First-principles data

the rhombohedral SrAg2Zn (11-20) surface (space group R3m) (9.1 Å film) was studied in rev-vdW-DF2, where its density of states within about 0.2 eV of the Fermi energy equals 0.427 states/eV per atom.

Within vdW-DF-cx, Zn incorporated on the Ag sublattice in monoclinic La4Au3Ag (space group Pm) (1 in 4) is found to have a density of states within about 0.4 eV of the Fermi energy of 0.930 states/eV per atom.

A neutral Cl-on-Au antisite in Rb2CuAuCl6 (space group I4/mmm) (40-atom cell) was studied in TASK, where its total magnetization of the cell equals 0.000 Bohr magnetons.

the monoclinic Ag2PdF4 (010) surface (space group P21/c) (4.4 Å film) was studied in HSE06 hybrid DFT, where its IP equals 7.9 eV.